Simulation summary

r²SCAN predicts that a (01-12)-oriented surface of LuFe<sub>2</sub>Co (R-3m) has a γ<sub>surf</sub> of 2.03 J/m2.